Computed values

According to GGA-PBEsol, the (001) surface plane of BeAu (P213) (9.3 Å film) has a work function of 4.82 eV.
According to GGA-PBE, PtTiSiGe (Pmn21) has a volume of 16.3 Å³/atom.